DFT results

At the PBEsol on HSE06 geometries level, S on N's site next to a vacancy of N in wurtzite GaN (space group P63mc) (charge +1, spin 1/2, about C1 symmetry, nucleus: Ga with 3 N at 1.93 to 1.98 Å, 3.09 Å from the atom with the most spin) shows a ⁶⁹Ga quadrupolar coupling constant CQ of 33.4 MHz and a Voronoi spin population of the atom of 0.150 electrons.